Calculated properties

Q: What does r2SCAN meta-GGA give for Fe11 Sb10 Ta9 [P-4m2] (remark: the magnetic order is undecided)?
A: The highest magnetic moment on any atom is 3.08 μ_B, the saturation magnetic polarisation Js is 0.07 T, the absolute value of the spin polarization at EF is 100 % and the energetic preference for ferromagnetism over the lowest-lying alternative ordering is 0.0 meV per magnetic atom.